## indium gallium oxide (amorphous, 2 In per 1 Ga), O atom (bonded to 4 In; 3.08 Å from the defect) at an O vacancy holding one H (charge +1; as H on metal; the missing O was bonded to 2 In and 1 Ga; nearest metals In at 1.9 Å, In at 2.1 Å, Ga at 2.6 Å, Ga at 3.1 Å and Ga at 3.3 Å)
LAK on r²SCAN geometries results
remark: such values missed their lab check; a learned potential made the glass
quadrupole coupling C_Q of ¹⁷O: 1.51 MHz

## amorphous InGaZnO4, O atom (bonded to 1 In, 2 Ga and 1 Zn; 3.50 Å from the defect) at interstitial H (charge +1; as a hydroxyl; nearest metals In at 2.5 Å, In at 2.7 Å, Ga at 2.7 Å, Ga at 2.9 Å and In at 3.1 Å)
r2SCAN meta-GGA results
remark: not checked against measurements; a learned potential made the glass; without the cell's charged background, about 0.2 eV higher per unit of positive charge; with the core hole its sign may differ
initial-state O 1s binding-energy shift (relative to its element's mean in the defect-free film): 0.47 eV
initial-state O 1s binding-energy shift (relative to the same atom without the defect): -0.01 eV